Simulation summary

| compound | system | theory | remark | Cl 2p3/2 BE (vs. E_vac of the adsorbate-free surface, one-point calibration to experiment) [eV] |
|---|---|---|---|---|
| OH-terminated amorphous Al2O3 (7.2 OH nm⁻²) | Cl atom (bonded to Si) of intact adsorbed Si(nPr)Cl3, coverage 0.90 per nm² | r2SCAN ΔSCF on r2SCAN+rVV10 geometries | its lab check passed, but had no case like this; one small patch, and a learned potential made the glass; the surface is metastable, as it has a lower form; at best metastable, as a reacted form is lower; a bond of the surface opens | 204.89 |